Computed values

We ran DFT (LDA) on KSe3I (R3m) (remark: doubtful: it includes the strain energy of another functional's geometry) and found that its formation energy is -0.33 eV atom⁻¹.